compound  theory  remark  result  experiment
YIr/α-Ga2O3(0001) Schottky junction  r²SCAN with HSE06 band edges  this method failed its lab check  electron Schottky barrier 0.35 eV; hole Schottky barrier 4.28 eV  -
Gd/AlGaSb2(001) Schottky junction  r²SCAN with HSE06 band edges  this method failed a lab check: a barrier's change between two contacts on one III–V crystal; this method failed a lab check: a barrier's change between two nitrides or other such compounds on Si or Ge; 4f levels left out  electron Schottky barrier 0.02 eV; hole Schottky barrier 0.83 eV  -
Er3Si5 on Si(110)  r²SCAN with HSE06 band edges  4f levels left out  electron Schottky barrier 0.66 eV; hole Schottky barrier 0.46 eV  -
TiN(001) on HfO2(001) (baddeleyite structure)  r²SCAN+rVV10 with HSE06 band edges  -  electron Schottky barrier 1.19 eV  TiN on HfO2: Schottky barrier for electrons 2.55 eV (film, thick HfO2 on thin SiO2, zero-field extrapolation, internal photoemission)
Nb6C5/SiGe(001) Schottky junction  r²SCAN with HSE06 band edges  this method failed its lab check  electron Schottky barrier 0.52 eV; hole Schottky barrier 0.52 eV  -
PdGe/GaN(10-10) Schottky junction  r²SCAN with HSE06 band edges  this method failed its lab check  electron Schottky barrier 1.35 eV; hole Schottky barrier 1.80 eV  -
MoRh3/3C-SiC(110) Schottky junction  r²SCAN with HSE06 band edges  this method failed its lab check  electron Schottky barrier 0.71 eV; hole Schottky barrier 1.51 eV  -
SrNbO3(010) [Pnma]/GeTe(100) [Fm-3m] interface  r²SCAN+rVV10 with HSE06 band edges  this method failed a lab check: a barrier's change between two metals on one substrate  electron Schottky barrier -0.25 eV; hole Schottky barrier 0.53 eV  -
VRh/ZnO(000-1) Schottky junction  r²SCAN with HSE06 band edges  this method failed its lab check  electron Schottky barrier -0.24 eV; hole Schottky barrier 2.74 eV  -
Au(111) bonded to Ga2O3(010) (β-gallia structure)  r²SCAN+rVV10 with HSE06 band edges  -  electron Schottky barrier 1.78 eV  Au on Ga2O3 (β): Schottky barrier for electrons 1.1 eV (n-type, e-beam evaporated contact, ideality factor 1.08, I-V)
amorphous Ti2Y2O7 on monolayer MoS2  r²SCAN with hybrid band edges  a learned potential made the glass; this method failed its lab check  electron injection barrier 2.047 eV; hole injection barrier 1.086 eV  -
W2B/4H-SiC(0001) Schottky junction  r²SCAN with HSE06 band edges  this method failed its lab check  electron Schottky barrier 1.36 eV; hole Schottky barrier 1.78 eV  -
TiCu2Al on O-terminated diamond(111)  r²SCAN with HSE06 band edges  this method failed its lab check  electron Schottky barrier 3.20 eV; hole Schottky barrier 2.10 eV  -
Pt(001) bonded to LiYF4(101) (scheelite type)  r²SCAN+rVV10 with HSE06 band edges  -  electron Schottky barrier 5.21 eV  -
Li(110) [Im-3m]/SiO2(01-11) [P3221] interface  r²SCAN+rVV10 with HSE06 band edges  this method failed a lab check: a barrier's change between two metals on one substrate  electron Schottky barrier 1.81 eV; hole Schottky barrier 6.06 eV  -
VB2/ZnO(10-10) Schottky junction  r²SCAN with HSE06 band edges  this method failed its lab check  electron Schottky barrier -0.29 eV; hole Schottky barrier 2.79 eV  -